## wurtzite gallium nitride in P6$_{3}$mc, germanium-on-nitrogen substitution ($\mathrm{Ge_{N}}$), charge 0, spin 1/2, about C1 symmetry, nucleus: Ga with 4 N at 1.92 to 1.95 Å, 5.01 Å from the atom with the most spin
HSE06 hybrid DFT results
remark: the isotropic part lacks core polarization
isotropic hyperfine parameter a(⁶⁹Ga): 19.2 MHz
axial hyperfine coupling constant b of ⁶⁹Ga (with A∥ = a + 2b): 3.19 MHz

## zinc-blende GaAs in F-43m, vacancy of As next to interstitial H, charge -1, spin 1/2, about C1 symmetry, nucleus: Ga with 3 As at 2.49 to 2.67 Å, 1 Ga at 2.73 Å and 1 H at 2.77 Å, 3.62 Å from the atom with the most spin
HSE06 hybrid DFT results
remark: this charge is never the stable one; rough, as it's sensitive to the k-mesh; the isotropic part lacks core polarization
isotropic hyperfine parameter a(⁶⁹Ga): 294 MHz
axial hyperfine coupling constant b of ⁶⁹Ga (with A∥ = a + 2b): 5.82 MHz

## IGZO (InGaZnO$_{4}$) in P2/m, hafnium-vacancy pair ($\mathrm{Hf_{In}}$–$\mathrm{Va_{Ga}}$), Ga and Zn ordered in rows, charge -1, spin 1/2, on the In site with 6 O at a mean 2.19 Å, about C1 symmetry, nucleus: Ga with 5 O at 1.80 to 2.17 Å, 2.17 Å from the atom with the most spin
HSE06 hybrid DFT results
remark: the isotropic part lacks core polarization
isotropic hyperfine parameter a(⁶⁹Ga): -46.2 MHz
axial hyperfine coupling constant b of ⁶⁹Ga (with A∥ = a + 2b): -0.84 MHz

## monoclinic gallium oxide, interstitial carbon atom ($\mathrm{C_{i}}$), charge +3, spin 1/2, about Cs symmetry, nucleus: Ga with 6 O at 1.91 to 2.11 Å, 4.84 Å from the atom with the most spin, mean of 2 alike
HSE06 hybrid DFT results
remark: this charge is never the stable one; the isotropic part lacks core polarization
isotropic hyperfine parameter a(⁶⁹Ga): 15.6 MHz
axial hyperfine coupling constant b of ⁶⁹Ga (with A∥ = a + 2b): 0.73 MHz